Computed values

AlPuO₂(OH)₄·2H₂O (C2)
functional: r2SCAN+rVV10
remark: the magnetic order is undecided
net magnetization: 0.2 Bohr magnetons per atom

Li2Mn(OH)6 (P31c)
functional: r2SCAN+rVV10
remark: the magnetic order is undecided
net magnetization: 0.0 Bohr magnetons per atom

NiCu₂O₃ (C2)
functional: r2SCAN
net magnetization: 0.0 Bohr magnetons per atom

Co₄Ba₂Ge₃As (Amm2)
functional: r2SCAN
net magnetization: 0.0 Bohr magnetons per atom